At the r2SCAN+rVV10//rev-vdW-DF2 level, the reaction (CH3)2NNH2* → N(CH3)2* + NH2* on Ru(0001) precovered with 1.3 dmpd per nm² (1.59 nm² cell, dmpd: 2,4-dimethylpentadienyl) (remark: the same calculation in rev-vdW-DF2 missed its lab check on clean surfaces' barriers; the clean surface's cell may differ in width) shows an energy of the transition state less that on the clean surface, both relative to the gas of 0.39 eV. According to r2SCAN+rVV10, one He atom in WO3 in non-crystalline form (closest guest–host pair He···O at 3.64 Å, in one cell's bottleneck centred 3.65 Å from the nearest atom of the glass without the guest) (remark: not checked against measurements; a learned potential made the glass; its cells are open ones, with large voids; the top is approximate, as no saddle converged) has a barrier to permeation (highest point of the easiest path through the glass, relative to the free gas) of -0.01 eV and a zero-point correction to the barrier to permeation of 0.01 eV. At the DFT-r2SCAN level, vacancy-mediated Sc diffusion in TaN (space group P-62m) (substituting for Ta, as a complex with a vacant Ta site) shows a Bader charge of Sc (in the lowest state) of 1.72 e, a magnetic moment of Sc (in the lowest state) of 0 μB, a relaxation volume (in the lowest state) of -2.5 Å³ and a shortest Sc-N distance (in the lowest state) of 2.20 Å. At the rev-vdW-DF2 on r2SCAN+rVV10 geometries level, one Ca atom on suspended graphene with a V2 defect whose 4 dangling-bond atoms are exchanged alternately for N and O (remark: the same calculation in r2SCAN+rVV10 missed its lab check) shows a binding energy (at its deepest site, against the free atom, positive if bound) of 3.88 eV, an energy relative to the free atom (at the transition state for passing through) of -2.50 eV, an energy relative to an adatom on the pristine sheet (at its deepest site) of -2.97 eV and an energy relative to an adatom on the pristine sheet (at the transition state for passing through) of -1.59 eV. At the harmonic transition-state theory on rev-vdW-DF2 level, the reaction Ti(CH3)2Cp2* → Ti(CH2)(CH3)Cp2* + H* on Si-terminated C54-TiSi2(111) precovered with 13.2 H per nm² (slab area 1.82 × 10⁻¹⁴ cm² per cell) (remark: this method missed its lab check on clean surfaces' barriers; the layer has a lower arrangement that the search missed; the barrier may be too high, as the path starts above the reactants' lowest state; the surface itself rearranges; counts from the reactant's rearranged layer; the top may be too high, as its layer is in a higher form than the reactant's; the search may have missed a lower arrangement of the layer; may include a further rebuilding of the surface; only an estimate, as no saddle converged; may be too fast, as any rise to the separated fragments isn't counted) shows a log10 of the reaction probability per collision from the gas (300 °C, if the layer doesn't block it) of -16.6. According to rev-vdW-DF2 with HSE06 band edges, P on Al's site in Al4Sb3As (space group P-43m) (an ordered alloy, with the pure elements as reservoirs) (remark: not checked against measurements) has a formation energy with Fermi level in mid gap of 1.93 eV and a most stable charge with Fermi level in mid gap of 0.00 e. According to HSE06 ΔSCF on r2SCAN+rVV10 geometries, a B atom (bonded to 3 H, and to O of the surface) of intact adsorbed BH3 on silanol-terminated α-quartz SiO2(0001) slab (geminal SiOH: 9.7 nm⁻²) (adsorbed at a surface density of 0.70 × 10¹⁴ per cm²) (remark: its lab check passed, but had no case like this) has a core-level B 1s binding energy (from the vacuum level of the adsorbate-free surface, calibrated to one measured line) of 194.52 eV. At the ωB97X-D3(BJ) level, the pre-reactive complex for the protonolysis reaction W(NH2)Br4 + NH3 → W(NH2)2Br3 + HBr in the gas phase (spin multiplicity 2) shows a H-Br distance (bond that the reaction forms) of 2.73 Å and a H-Br Mayer bond order (bond that the reaction forms) of 0.00. According to RPBE on rescaled r2SCAN geometries, a Cl_i center in Nb2N (space group P-31m) (Cl pushes one N aside and takes its lattice position, HCl/H2 atmosphere at 1 bar of each gas, barring compound formation) (remark: not checked against measurements; the lowest interstitial has a host atom off its site, which may take a high barrier to reach; in the undisturbed crystal it would dissolve less, bind to vacancies more strongly and perhaps move faster) has a log10 of the solubility in Cl atoms per host atom (100 °C) of -74.2, a log10 of the solubility in Cl atoms per host atom (400 °C) of -43.5 and a log10 of the solubility in Cl atoms per host atom (800 °C) of -29.2. According to binary-encounter-Bethe (BEB) theory on G0W0 levels//ωB97X-D3(BJ), gaseous Ni(CO)3(PH3) (name: tricarbonyl(phosphine)nickel) (remark: not checked against measurements) has a peak total electron-impact ionization cross section of 17.6 Å² and an electron energy at the peak of the ionization cross section of 94 eV. According to DFT-HSE06, an O vacancy with added F near the interface of SiO2 on the polar faces of GaN (1.4 Å inside the a-SiO2 layer, measured from interface 2 with the N-face (000-1) of GaN) (remark: one site in one model; not checked against measurements) has a binding energy (positive if bound) relative to interstitial F 4.2 Å into the amorphous SiO2 (Fermi level at the CBM of GaN) of 0.30 eV. At the optB86b-vdW on r2SCAN geometries level, Os solute in RuAl (space group Pm-3m) (element-rich limits at μi = μi(pure element) or where a vacancy formation energy reaches zero, other compounds neglected) (remark: the same calculation in r2SCAN missed its lab check) shows an equilibrium activation energy of diffusion by Ru vacancies, from its most stable site (Ru-rich) of 4.16 eV and an equilibrium activation energy of diffusion by Ru vacancies, from its most stable site (Al-rich) of 2.91 eV. At the optB86b-vdW on r2SCAN geometries level, vacancy-mediated Ir diffusion in V2AlC (space group P6_3/mmc) (substituting for Al, as a complex with a vacant Al site) (remark: the same calculation in r2SCAN missed its lab check; diffusion in real samples may be far faster) shows an activation energy of diffusion with equilibrium vacancies (against bulk Al) of 3.96 eV. At the ωB97M-V//ωB97X-D3(BJ) level, the gas-phase ion-pair formation e⁻ + SiI(NMe2)3 → SiI(NMe2)2⁻ + NMe2⁺ (rearranged) + e⁻ (remark: not checked against measurements) shows a thermochemical threshold energy at 0 K of 7.81 eV. At the HSE06//r2SCAN+rVV10 level, the reaction HCl(g) → HCl(surface, split or whole) on Si0.5Ge0.5(100)-2×1 with one H per dimer atom, post-adsorption of 3.3 HCl/nm² (periodic surface cell, 1.23 nm² in area) (remark: r2SCAN+rVV10 missed its lab check on metals; a rebuilt layer, which a real surface needn't reach; one random arrangement of the alloy) shows a mean reaction energy (from zero up to this coverage) of -0.66 eV and a mean reaction energy (from 2.4 per nm² up to this coverage) of -0.40 eV. At the transition-state theory on RPBE with r2SCAN+rVV10's prefactor level, a single gold adatom on copper (110) subjected to 1.5% in-plane biaxial compression (remark: not checked against measurements; the prefactor is assumed, and may be tenfold off) shows a rate per path of exchange with a surface atom (25 °C) of 1.8e+07 s⁻¹, a rate per path of exchange with a surface atom (100 °C) of 1.8e+08 s⁻¹, a rate per path of exchange with a surface atom (250 °C) of 2.4e+09 s⁻¹ and a rate per path of exchange with a surface atom (400 °C) of 1e+10 s⁻¹. At the HSE06 on r2SCAN geometries level, an In atom (bonded to 5 O at 2.05 to 2.19 Å) in amorphous In-Ga-Zn oxide (In:Ga:Zn = 1:4:1) (defect-free, quenched sample 8) (remark: such values missed their lab check, which had only other elements; a learned potential made the glass) shows a quadrupole coupling C_Q of ¹¹⁵In of 209 MHz. At the r2SCAN on HSE06 geometries level, Hf_Al–Si_Al in wurtzite AlN (space group P6_3mc) (charge -1, spin 1/2, about Cs symmetry, nucleus: Al with 4 N at 1.86 to 1.89 Å, 3.36 Å from the atom with the most spin, mean of 2 alike) (remark: the isotropic part lacks core polarization) shows an isotropic ²⁷Al hyperfine coupling a of 26.4 MHz and an axial ²⁷Al hyperfine coupling b (A∥ = a + 2b) of 1.47 MHz. According to PBEsol (partly with r2SCAN force constants) + T-matrix and Boltzmann transport, a Ti_Al center in B3 AlSb (defect conc. 1E20/cm3, q = -1, 2 unpaired e⁻, excl. free-carrier scattering) (remark: the same calculation in r2SCAN missed its lab check on dopants that give free carriers; the defect's scattering is probably a little low; leaves out scattering by the defect's spin or reorientation) has a mean phonon-defect scattering rate (0.5 THz) of 0.15 ns⁻¹, a mean phonon-defect scattering rate (1 THz) of 4.9 ns⁻¹, a mean phonon-defect scattering rate (1.5 THz) of 110 ns⁻¹, a mean phonon-defect scattering rate (2 THz) of 58 ns⁻¹ and a mean phonon-defect scattering rate (3 THz) of 12 ns⁻¹. According to DFT-r2SCAN, V_N–H_i in BN (space group F-43m) (charge +1, nearly C3v symmetry, local vibrational mode: the only one, mainly a stretch of B-H) has a harmonic wavenumber of 2194 cm-1, a harmonic wavenumber (D in place of the defect's H) of 1610 cm-1 and a harmonic wavenumber (¹⁰B in place of ¹¹B at a B 1.22 Å from the defect's H) of 2201 cm-1. At the DFT-r2SCAN level, F at the Cu(111)/TiN(111) coincidence interface with Ti-terminated TiN (ground-state interstitial site, one solute per 0.66 nm² of interface, 4:3 surface-cell match, rotation angle 30°, TiN under -2.4% and -2.4% in-plane strain) (remark: not checked against measurements; an idealized interface, with no sites tried inside the TiN) shows a segregation energy from a substitutional site in bulk Cu (negative if bound) of -1.45 eV. At the HSE06 on r2SCAN+rVV10 geometries level, tetragonal (P42/nmc) Hf0.5Zr0.5O2 with Lu on 6.25% of the cation sites and compensating vacancies on 1.56% of the O sites (clamped to the polar phase's (001) plane at +2% biaxial strain, in its own lowest orientation, one quasi-random Hf15Zr15Lu2O63 cell) (remark: not checked against measurements; the tetragonal cell is distorted, and is tetragonal only on average) shows a highest filled level relative to the polar Pca21 film's (aligned at the anions) of -0.05 eV and a lowest empty level relative to the polar Pca21 film's (aligned at the anions) of 0.60 eV. According to DFT-r2SCAN, V_Ge near the interface of SiO2 on strain-relaxed Si0.25Ge0.75(001) (6.1 Å from interface 2 on the Si0.25Ge0.75 side, at a site with 3 Ge and 1 Si nearest neighbours) (remark: one site in one model; one charge is only metastable; not converged with the cell's size; the same calculation in HSE06 missed its lab check) has a transition level above valence band of Si0.25Ge0.75 (+1/0) of -0.25 eV. At the DFT-HSE06 level, Nb on Hf's site near the interface of monoclinic HfO2(001) on amorphous SiO2 (d = 1.0 Å from interface 2 into the monoclinic HfO2 layer, site with 7 O nearest neighbours) (remark: one site in one model; shallow levels aren't counted) shows a stable charge with the Fermi level at the VBM of monoclinic HfO2 of 1 e and a stable charge with the Fermi level at the CBM of monoclinic HfO2 of -1 e. At the DFT-r2SCAN level, a Ni_Y center in YAG (Y3Al5O12) shows a Bader charge of the Ni atom (defect charge -1) of 1.29 e and a Bader charge of the Ni atom (defect charge -2) of 0.73 e. According to HSE06 on r2SCAN geometries, an O atom (bonded to 3 In and 1 Zn at 2.08 to 2.17 Å) in amorphous indium zinc oxide with an atomic In:Zn ratio of 5:1 (quenched sample no. 4, free of defects) (remark: such values missed their lab check; a learned potential made the glass) has a quadrupole coupling C_Q of ¹⁷O of 2.94 MHz. According to RPBE on r2SCAN geometries, an Ir_i center in ZrSi2 (space group Cmcm) (remark: not checked against measurements) has a solution energy (against bulk Ir) of -0.97 eV. At the harmonic transition-state theory on r2SCAN+rVV10//rev-vdW-DF2 level, the reaction AlH3(N(CH3)3)* → AlH2(N(CH3)3)* + H* on Rh(111) precovered with 6.0 Cl per nm² (1.01 nm² cell) (remark: the same calculation in rev-vdW-DF2 missed its lab check on clean surfaces' barriers; the saddle has no imaginary mode on a rigid slab; the saddle is mainly another motion than the bond's breaking; the slab's lower magnetic state isn't used; may be too fast, as any rise to the separated fragments isn't counted) shows a log10 of the reaction probability per collision from the gas (300 °C, if the layer doesn't block it) of 0.0. At the DFT-r2SCAN level, an In atom (bonded to 6 O; 3.92 Å from the defect) at an O vacancy holding one H (charge +1; as H on metal; the missing O was bonded to 4 Zn; nearest metals Zn at 1.9 Å, Zn at 1.9 Å, Zn at 1.9 Å, Zn at 2.2 Å and Ga at 3.4 Å) in amorphous In-Ga-Zn-O (In:Ga:Zn = 5:1:6) (remark: such values missed their lab check, which had only other elements; a learned potential made the glass; the sign means little, as η is near 1) shows a quadrupole coupling C_Q of ¹¹⁵In of -139 MHz and a field-gradient asymmetry η of 0.97. According to DFT-r2SCAN, wurtzite GaN with Zn on 37.5% of the cation sites and W on 12.5% of the cation sites (stress-free, one quasi-random Ga24Zn18W6N48 cell, lowest unconstrained path found for polarization reversal in 48 formula units) (remark: not checked against measurements; a structure has almost no gap, so the k-mesh may be too coarse) has a switching barrier of 68.2 meV per formula unit. At the TASK on r2SCAN geometries level, F-43m 3C-SiC with Cd impurities filling 3.12% of the Si sites (N_Cd = 1.5×10²¹ cm⁻³) (periodic dopants in charge state q = 0, undoped lattice parameters from r2SCAN, w/o SOC) (remark: not checked against measurements; the valence band edge is ill-defined) shows a calculated mean energy of the majority-spin impurity band in the gap (above the valence band edge) of 0.16 eV, a calculated bottom of the majority-spin impurity band in the gap (above the valence band edge) of 0.04 eV, a calculated top of the majority-spin impurity band in the gap (above the valence band edge) of 0.28 eV, a filling of the majority-spin impurity band in the gap of 100 %, a share on Cd of the majority-spin impurity band in the gap of 14 % and a share on Cd's neighbors of the majority-spin impurity band in the gap of 33 %. According to HSE06 ΔSCF on r2SCAN geometries, the metal atom (of those within 4 Å) whose 1s level changes most at an O vacancy (charge +2) in amorphous In-Ga-Zn-O (In:Ga:Zn = 3:1:2) (remark: not checked against measurements; a learned potential made the glass; without the cell's charged background, about 0.2 eV higher per unit of positive charge; some sites aren't minima in HSE06; some sites include a lasting rearrangement of the glass) has a core-level In 3d binding-energy shift (relative to its element's mean in the defect-free film, mean over 17 sites where that is In) of 0.48 eV, a core-level In 3d binding-energy shift (relative to its element's mean in the defect-free film, lowest of 17 sites where that is In) of -0.01 eV, a core-level In 3d binding-energy shift (relative to its element's mean in the defect-free film, highest of 17 sites where that is In) of 0.98 eV and a core-level In 3d binding-energy shift (relative to its element's mean in the defect-free film, mean over the 11 sites where it's bonded to 5 O) of 0.45 eV.